When an O atom (bonded to 3 In; 3.46 Å from the defect) at interstitial H (charge +1; as a hydroxyl; nearest metals Zn at 2.2 Å, Zn at 2.4 Å, In at 2.5 Å, Ga at 2.7 Å and Ga at 2.8 Å) in a-InGaZnO4 is calculated with LAK on r²SCAN geometries (remark: such values missed their lab check; a learned potential made the glass), the ¹⁷O NMR quadrupolar coupling parameter C_Q is 5.06 MHz.